Calculated properties

Formula & Space group & Case & Functional & Remark & Energy relative to the R3m phase [meV/atom] \\
\hline
4H-carborundum & #186 & relaxed from P63mc polymorph 1 & PBE+D3(BJ) & doubtful: it includes the strain energy of another functional's geometry & 0.28 \\
beta-indium(II) selenide & #194 & - & PET-OMat-S (machine-learned potential) & doubtful: it includes the strain energy of another functional's geometry & -2.36 \\